Simulation summary

1. M'-YTaO4 [P2/c], Ir substituting for Ta, 1 in 4: TM net spin moment of the cell 2 μB, largest spin moment on one atom 1.097 μB